DFT results

| Formula | Space group | Case | Functional | Remark | Result |
|---|---|---|---|---|---|
| 4H-SiC | P63mc | Mg on Si's site next to P on C's site, 4H polytype, charge -1, on the C site with 4 Si at 1.89 Å and the Si site with 4 C at 1.88 to 1.89 Å, atom: P with 3 Si at 2.12 to 2.13 Å and 1 Mg at 2.32 Å, part of the defect | HSE06 ΔSCF on r2SCAN geometries | such values missed their lab check, which had only other elements | P 2p XPS chemical shift vs. P on the Si site (q = +1) -4.65 eV |
| 3C-gallium monophosphide | - | vacancy-N pair (V_Ga–N_P), charge -3, atom: P with 3 Ga at 2.31 to 2.32 Å, 2.1 Å from the defect | PBEsol ΔSCF on r2SCAN geometries | such values missed their lab check, which had only other elements; one k-point can split like atoms by about 0.3 eV | P 2p XPS chemical shift relative to the defect-free host -1.52 eV |
| zincblende indium monophosphide | - | P-Cd pair (P_In–Cd_In), charge -1, atom: P with 3 In at 2.52 to 2.53 Å, 2.3 Å from the defect | r2SCAN ΔSCF | such values missed their lab check, which had only other elements; one k-point can split like atoms by about 0.3 eV | P 2p XPS chemical shift relative to the defect-free host -0.82 eV; initial-state contribution to the P 2p core-level shift relative to the perfect crystal -0.82 eV; ΔEB(P 2p) due to final-state effects (vs. the pristine host) 0.00 eV |